| Formula | Symmetry | Functional | Result |
|---|---|---|---|
| Gd2Co2Si3Ge3 | C2 | DFT-PBEsol | ⟨d_NN⟩ for Si 2.190 angstrom; ⟨d_NN⟩ for Ge 2.304 angstrom |
| Sn3Si2Ge2C3 | Cm | DFT-r2SCAN | ⟨d_NN⟩ for Si 2.119 angstrom; ⟨d_NN⟩ for Ge 1.997 angstrom |
| Sn3SiGe3C3 | Cm | DFT-r2SCAN | ⟨d_NN⟩ for Si 2.373 angstrom; ⟨d_NN⟩ for Ge 1.988 angstrom |
| CGe2Pb3Si2 | Cm | DFT-r2SCAN | ⟨d_NN⟩ for Si 2.149 angstrom; ⟨d_NN⟩ for Pb 2.372 angstrom |
| SnSi3CGe3 | Pm | DFT-r2SCAN | ⟨d_NN⟩ for Si 2.190 angstrom; ⟨d_NN⟩ for Sn 2.240 angstrom |